Computed values

We ran optB88-vdW on rev-vdW-DF2 geometries on an ordered monolayer of the thiol C8H18S (R-SH → RS* + H*, R = octyl, H* on a surface anion) on bare monoclinic HfO<sub>2</sub>(001) substrate (2.53 molecules/nm², 2 per cell) (remark: not checked against measurements; includes a rearrangement of the surface) and found that its energy change per molecule on reaction of the gas with the uncoated surface (negative if energy is released) is -2.42 eV.
When bis(cyclopentadienyl)dihydridomolybdenum adsorbed on amorphous Si<sub>3</sub>N<sub>4</sub> with 4.3 NH<sub>2</sub> and 4.3 NH per 100 Å² of surface (10 Pa gas pressure, 1.16 nm² cell) is calculated with transition-state theory on HSE06-D3(BJ)//r2SCAN+rVV10 (remark: not checked against measurements; one patch of a glass that a learned potential made; the slab has a lower form), the log10 θ<sub>mol</sub>,eq (fractional, non-reactive) at 250 °C is -4.6.
When Al<sub>i</sub> in 4H-SiC (4H host, orientation-averaged, 1×10²⁰ defects per cm³ in charge state +3, scattering by free electrons and holes omitted) is calculated with PBEsol (partly with r2SCAN force constants) + T-matrix and Boltzmann transport (remark: the same calculation in r2SCAN missed its lab check on dopants that give free carriers; the defect's scattering is probably a little low), the κ<sub>ph</sub> at T = 200 K is 468 W/m·K, the κ<sub>ph</sub> at T = 400 K is 174 W/m·K and the κ<sub>ph</sub> at T = 600 K is 111 W/m·K.
We ran HISS on interstitial H atom in the vicinity of the a-Al<sub>2</sub>O<sub>3</sub>/a-SiO<sub>2</sub> interface (z = 3.5 Å into a-SiO<sub>2</sub> (z = 0 at interface 2), nearest bonded atoms 1 O at q = +1 and 2 Al at q = -1) (remark: one site in one model; a metastable level in HSE06; not converged with the cell's size; its depth differs with its charge; the same calculation in HSE06 missed its lab check) and found that its +1/0 CTL referenced to the VBM of amorphous Al<sub>2</sub>O<sub>3</sub> is 5.75 eV.
When the aqueous cleavage of the Si-O bond of Si(OSiH3)(OH)2-OSiH3 (a cluster model of SiO2) by HF (2 further explicit waters, etchant at 1 mol/L, associative path) is calculated with DLPNO-CCSD(T)/CBS//B3LYP-D4 plus ωB97M-V/SMD solvation (remark: this method missed its lab check), the effective activation Gibbs energy at 25 °C (maximum rise above the lowest preceding minimum, reactants included) is 78.0 kJ mol⁻¹ and the log10 of the pseudo-first-order Eyring rate constant per bond in s⁻¹ at 25 °C and 1 mol/L etchant is -0.9.
When the gas-phase reaction SiH3(OPh) → SiH2 + phenol is calculated with CCSD(T)//PBE0-D3(BJ) (remark: not checked against measurements), the enthalpy of reaction at 298 K is 308.8 kJ mol⁻¹.
We ran r2SCAN+rVV10 on SiHMe3 adsorbed on amorphous SiO2 with 4.1 Si-CH3 per nm² (intact molecule, surface coverage 0.69 nm^-2) (remark: not checked against measurements; one small patch, and a learned potential made the glass) and found that its adsorption energy, defined as E(adsorbate/surface) − E(surface) − E(free adsorbate) is -0.42 eV.
We ran PBE0-D3(BJ)//ωB97X-D3(BJ) on the gas-phase dissociative ionization e⁻ + SnH2F2 → SnH2F⁺ + F + 2 e⁻ (remark: not checked against measurements) and found that its E<sub>th</sub> (thermochemical, 0 K) is 12.98 eV.
When P solute atom at the [1-10]-axis Σ11 symmetric tilt CSL boundary on the (113) plane of fcc Ir (A = 0.86 nm² per solute) is calculated with RPBE (remark: the same calculation in r2SCAN missed its lab check), the solute segregation energy to the lowest-energy site from a substitutional site in bulk Ir (negative if bound) is -0.89 eV.
We ran DFT (r2SCAN) on an O atom (bonded to 3 In; 3.41 Å from the defect) at interstitial H (charge -1; as H on metal; nearest metals Ga at 1.8 Å, In at 2.0 Å, Zn at 2.3 Å, Ga at 2.9 Å and In at 3.2 Å) in InGaZnO<sub>4</sub> in the amorphous phase (remark: such values missed their lab check; a learned potential made the glass; usually not the lowest form at this charge; includes a lasting rearrangement of the glass) and found that its ¹⁷O quadrupolar coupling constant C_Q is 4.73 MHz and its η<sub>Q</sub> is 0.45.
We ran r2SCAN+rVV10 on the Ruddlesden-Popper phase Ba<sub>2</sub>HfO<sub>4</sub> (I4/mmm film in (001) orientation, strained +2% along both in-plane directions) (remark: not checked against measurements; functionals give different space groups) and found that its ECoN(Hf) is 6, its largest deviation of Hf from its ideal lattice site is 0.00 Å and its largest deviation of O from its ideal lattice site is 0.03 Å.
When CoSi<sub>2</sub> (space group Fm-3m) (CaF2 prototype, tensile axis ∥ [111], constant hydrostatic P = 4 GPa, other σ<sub>ij</sub> relaxed, σ = ε = 0 under pressure alone) is calculated with RPBE (remark: past the first instability in r2SCAN), the tensile Cauchy stress σ at a strain of 25% is 31.3 GPa, the tensile Cauchy stress σ at a strain of 27.5% is 32.9 GPa, the tensile Cauchy stress σ at a strain of 30% is 33.5 GPa, the tensile Cauchy stress σ at a strain of 32.5% is 33.4 GPa and the tensile Cauchy stress σ at a strain of 35% is 32.3 GPa.
We ran transition-state theory on CCSD(T)//ωB97M-V on the gas-phase reaction MoO2I2 + H2 → MoO2HI + HI (remark: not checked against measurements) and found that its log10 k<sub>eff</sub> (s⁻¹) per molecule at 100 Pa co-reactant pressure and 200 °C is -12.1, its log10 k<sub>eff</sub> (s⁻¹) per molecule at 100 Pa co-reactant pressure and 300 °C is -9.2 and its log10 k<sub>eff</sub> (s⁻¹) per molecule at 100 Pa co-reactant pressure and 400 °C is -7.2.
When the gas-phase dissociation Ru(tBu-dad) → Ru + tBu-dad (tBu-dad: 1,4-di-tert-butyl-1,4-diazabutadiene) is calculated with B2GP-PLYP-D3(BJ)//ωB97X-D3(BJ) (remark: not checked against measurements; a ground state's spin is unsure; an atom's spin-orbit lowering may be too small), the bond dissociation energy (BDE) at 0 K is 2.51 eV.
We ran PBE0-D3(BJ) on the gas-phase reaction [Mo(NMe2)4]2 → 2 Mo(NMe2)4 (remark: not checked against measurements; the dimer is a loose pair) and found that its ΔH<sub>diss</sub> at 298 K is 22.8 kJ mol⁻¹ and its reaction entropy at 298 K and 1 bar is 160 J/(mol K).
When the aqueous cleavage of the Si-Ge bond of SiH2F-GeH3 (a cluster model of SiGe) by OH⁻ (3 further explicit waters, etchant at 1 mol/L, associative path) is calculated with DLPNO-CCSD(T)/CBS//B3LYP-D4 plus ωB97M-V/SMD solvation (remark: this method missed its lab check; rough, as its top isn't a saddle; ωB97M-V's barriers for Ge and SiGe are far above those from measured etch rates), the effective activation Gibbs energy at 25 °C (maximum rise above the lowest preceding minimum, reactants included) is 35.8 kJ mol⁻¹ and the log10 of the pseudo-first-order Eyring rate constant per bond in s⁻¹ at 25 °C and 1 mol/L etchant is 6.5.
When Gd in place of Zr at the 180° domain wall on (010) in polar orthorhombic (Pca21) ZrO2 (with the tetragonal pattern reversed and the polar layers in register, which is locally Pbca, charge -1, defect at (0, 0, 0) of the non-polar parent's cell, one defect per 54 Å² of wall) is calculated with r2SCAN+rVV10 (remark: not checked against measurements; uncorrected for its images' field, which can attract the wall), the trapping energy of the defect at the domain wall, positive if attractive is 0.053 eV and the magnitude of the defect energy difference between the two domains is 0.001 eV.
We ran PBE0-D3(BJ) on the gas-phase reaction Si(OMe)3(OiPr) → Si(OMe)3 + OiPr and found that its reactant Si-O distance to the leaving group is 1.622 Å, its total bond order to the leaving ligand (Wiberg-Mayer analysis) is 0.78, its relaxed force constant of the cleaved bond, before cleavage is 501 N/m, its QTAIM charge of the leaving ligand in the reactant is -0.81 e and its vertical electronic dissociation energy (unrelaxed fragments) is 522 kJ mol⁻¹.
When interstitial Ag in amorphous Na<sub>2</sub>Si<sub>2</sub>O<sub>5</sub> (0 charge state, average over supercells) is calculated with HSE06 on r2SCAN geometries (remark: not checked against measurements; a learned potential made the glass; an electronic state is unsure), the migration energy barrier to a distance of 10 Å, referenced to the lowest site is 1.09 eV.
When bis(ethylbenzene)molybdenum adsorbed on a full inhibitor layer of ethanol (bound by EtOH → C2H5O* + ½ H2; 5.9 per nm²), less one molecule per cell, on bare (110) face of molybdenum (cell footprint 1.54 nm²) is calculated with r2SCAN+rVV10 (remark: the reference layer relaxed to a lower form), the nearest molecule-to-inhibitor H-H distance is 2.24 Å, the height of the precursor's Mo relative to the undisturbed layer's topmost non-H atom is 3.0 Å and the net charge of the adsorbed molecule by Bader charge analysis is 0.00 e.
We ran a collision-limit estimate on r2SCAN-D4//PBE0-D3(BJ) on the gas-phase reaction [InCl2(NMe2)]2 → 2 InCl2(NMe2) (remark: not checked against measurements) and found that its log10(k∞,max/s⁻¹) at 200 °C is -6.3, its log10(k∞,max/s⁻¹) at 300 °C is -1.6 and its log10(k∞,max/s⁻¹) at 400 °C is 1.6.
We ran PBE0-D3(BJ)//ωB97X-D3(BJ) on dissociative electron ionisation of an isolated TiF(NH<sub>2</sub>) molecule into Ti(NH<sub>2</sub>)⁺, atomic fluorine and 2 outgoing electrons (remark: not checked against measurements) and found that its E<sub>th</sub> (thermochemical, 0 K) is 12.63 eV.
When the gas-phase dissociative ionization e⁻ + MgMe → Mg + CH3⁺ + 2 e⁻ is calculated with ωB97M-V//ωB97X-D3(BJ) (remark: not checked against measurements), the E<sub>th</sub> (thermochemical, 0 K) is 10.66 eV.
When Li/In co-substituted wurtzite ZnO with cation-site fractions of 4.17% Li and 4.17% In (zero stress, one Zn<sub>44</sub>Li<sub>2</sub>In<sub>2</sub>O<sub>48</sub> special quasirandom structure (SQS), single-domain) is calculated with DFT (r2SCAN) (remark: not checked against measurements), the elastic constant C<sub>11</sub> is 198 GPa, the elastic constant C<sub>12</sub> is 120 GPa, the elastic constant C<sub>13</sub> is 106 GPa, the elastic constant C<sub>33</sub> is 202 GPa and the elastic constant C<sub>44</sub> is 37 GPa.
When the gas-phase dissociative ionization e⁻ + InCl3(OMe2) → InCl3 + Me2O⁺ + 2 e⁻ is calculated with ωB97M-V//ωB97X-D3(BJ) (remark: not checked against measurements), the E<sub>th</sub> (thermochemical, 0 K) is 10.78 eV.
When HfCl4 adsorbed on a full inhibitor layer of pyrrole (bound by pyrrole → C4H4N* + ½ H2; 4.0 per nm²) on bare Cu(111) (1.48 nm² cell) is calculated with rev-vdW-DF2//r2SCAN+rVV10 (remark: not checked against measurements; the inhibitors move aside, over an unknown barrier), the adsorption energy for molecular (undissociated) adsorption, negative if favorable is -0.90 eV.
We ran harmonic transition-state theory on optB88-vdW//rev-vdW-DF2 on the reaction Ru(C2H5)Cp(CO)2* → Ru(cyclo[CCHCHCHCH])(C2H5)(CO)2* + H* on Ru(0001) precovered with 7.5 H per nm² (1.59 nm² cell) (remark: the same calculation in rev-vdW-DF2 missed its lab check on clean surfaces' barriers; may be too fast, as any rise to the separated fragments isn't counted) and found that its 200 °C forward rate constant, log10(k/s⁻¹) is 11.1, its 300 °C forward rate constant, log10(k/s⁻¹) is 11.5, its 400 °C forward rate constant, log10(k/s⁻¹) is 11.7 and its log₁₀ of the reaction probability per gas-surface collision at 300 °C, without blocking by the layer is 0.0.
We ran hybrid DFT (HSE06) on Sc-substituted wurtzite GaN (45.8% cation-site substitution) (zero stress, one Ga<sub>26</sub>Sc<sub>22</sub>N<sub>48</sub> special quasirandom structure (SQS)) (remark: not checked against measurements) and found that its thickness-mode electromechanical coupling coefficient kt² is 15.6 %.
When the reaction Ti(cyclo[CCHCHCHCH])(CH3)2(Cp)* → Ti(CH3)2(Cp)* + cyclo[CCHCHCHCH]* on Al-terminated Al3Ti(110) is calculated with r2SCAN+rVV10//rev-vdW-DF2 (remark: the same calculation in rev-vdW-DF2 missed its lab check; the barrier may be too low, as DFT didn't follow the whole path), the barrier height from the adsorbed reactant to the transition state is 1.03 eV.
When the gas-phase silylation Si(CH3)3(N(CH3)2) + SiH4 → CH3Si(CH3)2SiH3 + HN(CH3)2 is calculated with CCSD(T)//ωB97X-D3(BJ) (remark: not checked against measurements), the ΔH<sub>rxn</sub> at 298 K is 66.3 kJ mol⁻¹.
We ran rev-vdW-DF2 on interstitial O in the subsurface of Al/Ir-terminated IrAl(110) (O adlayer at 5.9 at./nm² (3 at./cell), most weakly held atom buried at its energetically preferred site 2.15–4.3 Å down, rest of the layer still on the surface) (remark: a whole plane shifted sideways, so it may depend on the slab's size) and found that its height h of O above the top atoms of the bare surface is -3.52 Å, its O–Al nearest-neighbour distance is 1.85 Å, its O–Ir nearest-neighbour distance is 2.05 Å, its distance between O and its nearest O neighbour in the adsorbed layer is 4.90 Å and its net charge on oxygen (Bader partitioning) is -1.41 e.
When the reaction C4H10N* → C4H9* + HN* at a full inhibitor layer of butylamine (bound by BuNH2 → C4H10N* + ½ H2; 6.1 per nm²) on bare (110) face of tungsten (cell footprint 1.48 nm²) is calculated with RPBE//r2SCAN+rVV10 (remark: r2SCAN+rVV10 missed its lab check on layers' densities and losses), the activation energy E<sub>a</sub> is 1.38 eV.